Q: What does harmonic transition-state theory on optB88-vdW//rev-vdW-DF2 give for AlH₂Br* → AlHBr* + H* on the Al-terminated D0₂₃ ZrAl₃(110) surface (remark: the same calculation in rev-vdW-DF2 missed its lab check on barriers)?
A: The base-10 logarithm of the forward reaction rate constant in s⁻¹ at 200 °C is 9.8, the base-10 logarithm of the forward reaction rate constant in s⁻¹ at 300 °C is 10.5, the base-10 logarithm of the forward reaction rate constant in s⁻¹ at 400 °C is 10.9, the log10 of the site-normalized backward rate constant in s⁻¹ at unit coverages, 300 °C is 11.9 and the log10 of the reactive uptake coefficient per gas-surface collision at T = 300 °C is 0.0.